| Formula | Symmetry | Case | Method | Result |
|---|---|---|---|---|
| ordered La2P0.5Sb0.5Bi | P2/m | - | HISS | volume 34 A^3/atom |
| YLaAl2Si2 | P-3m1 | constrained to the CaLaAl2Si2 lattice | DFT (r2SCAN) | average nearest-neighbor distance ⟨dNN⟩ 2.697 Å; average nearest-neighbor distance at the 12-coordinate Y site 3.216 Å |
| CuAg2Pd | I4/mmm | - | TM | volume 15 A^3/atom |
| Ti7Au | P4/mmm | - | GFN1-xTB (tight binding) | bulk elastic modulus 150 GPa |
| BaAs3 | C2/m | (001) biaxial strain, ε = +0.8% | DFT (r2SCAN) | distance from barium to the furthest atom in its first coordination sphere 3.796 Å; ε⊥ (normal to the (001) plane) -0.644 % |
| ordered Mg0.25Cd0.5Hg0.25S0.25Se0.75 | Pm | - | SG4 | longitudinal sound speed in the polycrystalline material 3.600 km s⁻¹; polycrystalline shear wave velocity 1.627 km s⁻¹; Debye characteristic temperature from elastic data 182.2 K |
| Hf2ZrSSe5 | Cm | -1% biaxial strain in the (001) plane | rVV10 | volume 25 A^3/atom |
| ordered InP0.2As0.6Sb0.2 | Imm2 | - | DFT-PBEsol | volume 29 A^3/atom |